With r²SCAN-D4//ωB97X-D3(BJ), we obtain for the gas-phase ligand exchange TaF5 + SiCl(CH3)3 → TaClF4 + SiF(CH3)3 (remark: not checked against measurements) a ΔH_rxn at 298 K of -9.7 kJ mol⁻¹. Calculations on the gas-phase protolysis RuF5 + CH3CH(CH3)OH → Ru(CH3CH(CH3)O)F4 + HF with PBE0-D3(BJ)//ωB97X-D3(BJ) (remark: the same calculation in ωB97M-V missed its lab check on transition metals' reaction enthalpies) yield a ΔH_rxn at 298 K of -80.0 kJ mol⁻¹. With ωB97M-V//ωB97X-D3(BJ), we obtain for the gas-phase silylation VCl4 + SiH4 → V(SiH3)Cl3 + HCl (remark: not checked against measurements) a ΔH_rxn at 298 K of 92.5 kJ mol⁻¹, a reaction Gibbs energy ΔrG at 100 °C and 1 bar of 84.7 kJ mol⁻¹, a reaction Gibbs energy ΔrG at 200 °C and 1 bar of 82.9 kJ mol⁻¹, a reaction Gibbs energy ΔrG at 300 °C and 1 bar of 80.9 kJ mol⁻¹ and a reaction Gibbs energy ΔrG at 400 °C and 1 bar of 78.9 kJ mol⁻¹. Calculations on the gas-phase protolysis MoH2Cp2 + H2O2 → MoH(OOH)Cp2 + H2 with ωB97M-V//ωB97X-D3(BJ) (remark: this method missed its lab check on transition metals' reaction enthalpies) yield a ΔH_rxn at 298 K of -5.0 kJ mol⁻¹, a reaction Gibbs energy ΔrG at 100 °C and 1 bar of 11.8 kJ mol⁻¹, a reaction Gibbs energy ΔrG at 200 °C and 1 bar of 16.0 kJ mol⁻¹, a reaction Gibbs energy ΔrG at 300 °C and 1 bar of 19.9 kJ mol⁻¹ and a reaction Gibbs energy ΔrG at 400 °C and 1 bar of 23.5 kJ mol⁻¹. With PW6B95-D3(BJ)//ωB97X-D3(BJ), we obtain for gas-phase WO2Cl2 + (CH3)3CNH2 ⟶ WO2((CH3)3CNH)Cl + HCl (remark: the same calculation in ωB97M-V missed its lab check on transition metals' reaction enthalpies) a ΔH_rxn at 298 K of 10.9 kJ mol⁻¹. With PW6B95-D3(BJ)//ωB97X-D3(BJ), we obtain for the gas-phase ligand exchange TiCpCl3 + Zn(C2H5)2 → Ti(C2H5)CpCl2 + Zn(C2H5)Cl (remark: not checked against measurements) a ΔH_rxn at 298 K of -11.8 kJ mol⁻¹. With PW6B95-D3(BJ)//ωB97X-D3(BJ), we obtain for the gas-phase oxidative addition of CH4 to Mo(C6H6)(CO)2 to form MoH(C6H6)(CH3)(CO)2 (remark: the same calculation in ωB97M-V missed its lab check on transition metals' reaction enthalpies; the path may end in a higher isomer of the product) a ΔH_rxn at 298 K of 0.5 kJ mol⁻¹. Calculations on Rh(acac)(COD) + BCl3 → Rh(COD)Cl + BCl2OC(CH3)(CHC(CH3)(O)) (gas phase) (acac: acetylacetonate, cod: 1,5-cyclooctadiene) with PBE0-D3(BJ)//ωB97X-D3(BJ) (remark: not checked against measurements) yield a ΔH_rxn at 298 K of -50.4 kJ mol⁻¹. With PW6B95-D3(BJ)//ωB97X-D3(BJ), we obtain for the gas-phase abstraction Zn(C2H5)2 + O → Zn(CH3CH)(C2H5) + OH a ΔH_rxn at 298 K of -32.5 kJ mol⁻¹. With PW6B95-D3(BJ)//ωB97X-D3(BJ), we obtain for the gas-phase ligand exchange Rh(MeCp)(chd) + Al(CH3)3 → Rh(CH3)(chd) + Al(MeCp)(CH3)2 (chd: 1,3-cyclohexadiene) (remark: not checked against measurements) a ΔH_rxn at 298 K of 176.6 kJ mol⁻¹. Calculations on the gas-phase reaction between Ga(CH3)3 and atomic F yielding Ga(CH2)(CH3)2 and HF by abstraction with CCSD(T)//ωB97X-D3(BJ) yield a ΔH_rxn at 298 K of -152.7 kJ mol⁻¹. With ωB97M-V//ωB97X-D3(BJ), we obtain for the gas-phase ligand exchange MoO2(acac)2 + BH3 → MoH(O)2(acac) + BH2OC(CH3)(CHC(CH3)(O)) (acac: acetylacetonate) (remark: not checked against measurements) a ΔH_rxn at 298 K of -64.3 kJ mol⁻¹, a reaction Gibbs energy ΔrG at 100 °C and 1 bar of -79.1 kJ mol⁻¹, a reaction Gibbs energy ΔrG at 200 °C and 1 bar of -83.2 kJ mol⁻¹, a reaction Gibbs energy ΔrG at 300 °C and 1 bar of -87.2 kJ mol⁻¹ and a reaction Gibbs energy ΔrG at 400 °C and 1 bar of -91.2 kJ mol⁻¹. With r²SCAN-D4//ωB97X-D3(BJ), we obtain for the gas-phase ligand-exchange reaction AlH2Cl + BH3 → AlH3 + BH2Cl (remark: not checked against measurements) a ΔH_rxn at 298 K of 64.0 kJ mol⁻¹. Calculations on the gas-phase silylation SiBr4 + Si2Cl6 → SiBr3SiCl3 + SiBrCl3 with r²SCAN-D4//ωB97X-D3(BJ) (remark: not checked against measurements) yield a ΔH_rxn at 298 K of -7.8 kJ mol⁻¹. With rev-vdW-DF2//PBE0-D3(BJ), we obtain for the gas-phase reaction cyclo[C(CHCHO)CHCHCHCH] → cyclo[C(CHCO)CHCHCHCH] + H an enthalpy of reaction at 298 K of 297.2 kJ mol⁻¹. With ωB97M-V//ωB97X-D3(BJ), we obtain for the gas-phase abstraction Rh(MeCp)(chd) + O → Rh(cyclo[C(CH2)CHCHCHCH])(chd) + OH (chd: 1,3-cyclohexadiene) (remark: this method missed its lab check on transition metals' reaction enthalpies) a ΔH_rxn at 298 K of -45.7 kJ mol⁻¹, a reaction Gibbs energy ΔrG at 100 °C and 1 bar of -55.0 kJ mol⁻¹, a reaction Gibbs energy ΔrG at 200 °C and 1 bar of -57.7 kJ mol⁻¹, a reaction Gibbs energy ΔrG at 300 °C and 1 bar of -60.6 kJ mol⁻¹ and a reaction Gibbs energy ΔrG at 400 °C and 1 bar of -63.5 kJ mol⁻¹. With ωB97M-V//ωB97X-D3(BJ), we obtain for the gas-phase abstraction MoCp2Cl2 + H → MoCp2Cl + HCl (remark: this method missed its lab check on transition metals' reaction enthalpies) a ΔH_rxn at 298 K of -150.3 kJ mol⁻¹, a reaction Gibbs energy ΔrG at 100 °C and 1 bar of -164.5 kJ mol⁻¹, a reaction Gibbs energy ΔrG at 200 °C and 1 bar of -167.9 kJ mol⁻¹, a reaction Gibbs energy ΔrG at 300 °C and 1 bar of -171.1 kJ mol⁻¹ and a reaction Gibbs energy ΔrG at 400 °C and 1 bar of -174.1 kJ mol⁻¹. Calculations on the gas-phase oxidative addition MoBr4 + CH3OH → MoH(CH3O)Br4 with PBE0-D3(BJ)//ωB97X-D3(BJ) (remark: the same calculation in ωB97M-V missed its lab check on transition metals' reaction enthalpies) yield a ΔH_rxn at 298 K of 101.9 kJ mol⁻¹. Calculations on the gas-phase abstraction Si(CH3)3(N(CH3)2) + F → Si(CH2)(CH3)2(N(CH3)2) + HF with r²SCAN-D4//ωB97X-D3(BJ) yield a ΔH_rxn at 298 K of -152.0 kJ mol⁻¹. Calculations on the gas-phase ligand exchange Ir(acac)(cod) + Al(CH3)3 → Ir(CH3)(cod) + Al(acac)(CH3)2 (acac: acetylacetonate, cod: 1,5-cyclooctadiene) with r²SCAN-D4//ωB97X-D3(BJ) (remark: not checked against measurements) yield a ΔH_rxn at 298 K of -43.3 kJ mol⁻¹. With ωB97M-V//ωB97X-D3(BJ), we obtain for the gas-phase oxidative addition Rh(C2H4)2(acac) + HBr → RhH(C2H4)2(acac)Br (acac: acetylacetonate) (remark: this method missed its lab check on transition metals' reaction enthalpies) a ΔH_rxn at 298 K of -18.3 kJ mol⁻¹, a reaction Gibbs energy ΔrG at 100 °C and 1 bar of 30.6 kJ mol⁻¹, a reaction Gibbs energy ΔrG at 200 °C and 1 bar of 44.0 kJ mol⁻¹, a reaction Gibbs energy ΔrG at 300 °C and 1 bar of 57.3 kJ mol⁻¹ and a reaction Gibbs energy ΔrG at 400 °C and 1 bar of 70.6 kJ mol⁻¹. With PBE0-D3(BJ)//ωB97X-D3(BJ), we obtain for the gas-phase ligand exchange Cu(iPr-amd) + AlI3 → CuI + Al(iPr-amd)I2 (iPr-amd: N,N'-diisopropylacetamidinate) (remark: not checked against measurements) a ΔH_rxn at 298 K of -200.3 kJ mol⁻¹. Calculations on the gas-phase ligand exchange Ni(acac)2 + AlI3 → Ni(acac)I + Al(acac)I2 (acac: acetylacetonate) with ωB97M-V//ωB97X-D3(BJ) (remark: not checked against measurements; a ground state's spin is unsure) yield a ΔH_rxn at 298 K of -129.5 kJ mol⁻¹, a reaction Gibbs energy ΔrG at 100 °C and 1 bar of -130.9 kJ mol⁻¹, a reaction Gibbs energy ΔrG at 200 °C and 1 bar of -131.3 kJ mol⁻¹, a reaction Gibbs energy ΔrG at 300 °C and 1 bar of -131.6 kJ mol⁻¹ and a reaction Gibbs energy ΔrG at 400 °C and 1 bar of -132.0 kJ mol⁻¹. Calculations on the gas-phase ligand exchange MgCp2 + Al(CH3)3 → Mg(CH3)Cp + Al(CH3)2Cp with PW6B95-D3(BJ)//ωB97X-D3(BJ) (remark: not checked against measurements) yield a ΔH_rxn at 298 K of 72.0 kJ mol⁻¹. With CCSD(T)//ωB97X-D3(BJ), we obtain for the gas-phase ligand exchange AlHCl2 + AlH3 → AlH2Cl + AlH2Cl (remark: not checked against measurements) a ΔH_rxn at 298 K of -6.0 kJ mol⁻¹. With PBE0-D3(BJ)//ωB97X-D3(BJ), we obtain for the gas-phase ligand-exchange reaction GeH4 + SiH2I2 → GeH3I + SiH3I (remark: not checked against measurements) a ΔH_rxn at 298 K of 2.3 kJ mol⁻¹. Calculations on the gas-phase reaction Ru(TMM)(CO)2 + SiH4 → RuH(SiH3)(TMM)(CO)2 (tmm: trimethylenemethane) with PBE0-D3(BJ)//ωB97X-D3(BJ) (remark: the same calculation in ωB97M-V missed its lab check on transition metals' reaction enthalpies; a species has a lower, rearranged form; the bond is only partly broken in the product) yield a ΔH_rxn at 298 K of -116.2 kJ mol⁻¹. With r²SCAN-D4//ωB97X-D3(BJ), we obtain for the exchange reaction Ir(acac)(CO)2 (g) + GeH4 (g) → IrH(CO)2 (g) + GeH3OC(CH3)(CHC(CH3)(O)) (g) (acac: acetylacetonate) (remark: not checked against measurements) a ΔH_rxn at 298 K of 216.1 kJ mol⁻¹. With r²SCAN-D4//ωB97X-D3(BJ), we obtain for the gas-phase protolysis ScCp2Cl + HI → ScCp2I + HCl (remark: the same calculation in ωB97M-V missed its lab check on transition metals' reaction enthalpies) a ΔH_rxn at 298 K of 4.7 kJ mol⁻¹. With PW6B95-D3(BJ)//ωB97X-D3(BJ), we obtain for the gas-phase reaction Pt(NH2)Cl(CO)2 + NH3 → Pt(NH2)2(CO)2 + HCl (remark: the same calculation in ωB97M-V missed its lab check on transition metals' reaction enthalpies) a ΔH_rxn at 298 K of 93.9 kJ mol⁻¹. With ωB97M-V//ωB97X-D3(BJ), we obtain for SnCl4 + CH3C(O)OH → Sn(CH3C(O)O)Cl3 + HCl (protonolysis, gas phase) a ΔH_rxn at 298 K of 20.1 kJ mol⁻¹, a reaction Gibbs energy ΔrG at 100 °C and 1 bar of 25.5 kJ mol⁻¹, a reaction Gibbs energy ΔrG at 200 °C and 1 bar of 27.2 kJ mol⁻¹, a reaction Gibbs energy ΔrG at 300 °C and 1 bar of 28.8 kJ mol⁻¹ and a reaction Gibbs energy ΔrG at 400 °C and 1 bar of 30.5 kJ mol⁻¹. With ωB97M-V//ωB97X-D3(BJ), we obtain for the oxidative addition [Rh(Me-amd)(CO)2] + CH3OH → [RhH(Me-amd)(CH3O)(CO)2] in the gas phase (Me-amd: N,N'-dimethylacetamidinate) (remark: this method missed its lab check on transition metals' reaction enthalpies; a species has a lower, rearranged form) a ΔH_rxn at 298 K of 82.7 kJ mol⁻¹, a reaction Gibbs energy ΔrG at 100 °C and 1 bar of 148.6 kJ mol⁻¹, a reaction Gibbs energy ΔrG at 200 °C and 1 bar of 166.5 kJ mol⁻¹, a reaction Gibbs energy ΔrG at 300 °C and 1 bar of 184.1 kJ mol⁻¹ and a reaction Gibbs energy ΔrG at 400 °C and 1 bar of 201.6 kJ mol⁻¹.